Calculated properties

Formula & Case & Theory & Remark & Result \\
\hline
baddeleyite-type HfO$_{2}$ & Sc at the Hf position complexed with Zr at the Hf position (Sc$_{Hf}$–Zr$_{Hf}$), charge +1, spin 1, about C1 symmetry, nucleus: O with 3 Hf at 2.04 to 2.21 Å, 2.63 Å from the atom with the most spin & PBEsol on HSE06 geometries & - & ¹⁷O isotropic hyperfine coupling constant -5.62 MHz; anisotropic part b of the ¹⁷O hyperfine interaction (A∥ = a$_{iso}$ + 2b) -6.85 MHz; ¹⁷O quadrupole coupling constant -1.61 MHz; spin density integrated over the atom's Voronoi cell 0.110 electrons \\
amorphous SiO$_{2}$ surface with 1.4 free OH/nm² & etch step (*O)Si(OH)3 + H2O(g) → *OH + Si(OH)4(g) (H2O breaking the last Si-O back bond; once the site has reacted with 2 H2O), initial coordination shell of the reacting Si: 4 O at 1.61, 1.63, 1.63 and 1.63 Å, scissile bond 1.63 Å, supercell area 1.45 nm² & HSE06-D3(BJ)//r²SCAN+rVV10 & one patch of a glass that a learned potential made; one site of one small amorphous model; the reference surface relaxed to a lower form; the surface is metastable, as it has a lower form & lowest unoccupied eigenvalue of the reacted slab, referenced to the vacuum level, with no gas-phase products present -1.59 eV \\
H interstitial in amorphous In-Ga-Zn-O (In:Ga:Zn = 1:3:6) & independent structural model 3 with 154 atoms & r²SCAN + transition-state theory & a learned potential made the glass; the activation energy is too high, to judge by measurements & base-10 logarithm of the diffusivity prefactor D$_{0}$ in cm²/s in the +1 charge state, 100–400 °C -1.9 \\
reaction MoO$_{2}$Cl$_{2}$* → MoOCl$_{2}$* + O* on Si-terminated Mo$_{3}$Si(110) precovered with 3.7 N(CH$_{3}$)$_{2}$ per nm² & 1.35 nm² surface supercell & harmonic transition-state theory on optB88-vdW//rev-vdW-DF2 & the same calculation in rev-vdW-DF2 missed its lab check on clean surfaces' barriers; the layer rearranges into a higher form than its reference, and a lower one may exist; the search may have missed a lower arrangement of the layer; may be too fast, as any rise to the separated fragments isn't counted & log10 of the rate constant of the forward reaction in s⁻¹ at 200 °C 7.3; log10 of the rate constant of the forward reaction in s⁻¹ at 300 °C 8.3; log10 of the rate constant of the forward reaction in s⁻¹ at 400 °C 9.0; base-10 logarithm of the reaction probability per incident gas molecule at 300 °C, if not blocked by the layer 0.0 \\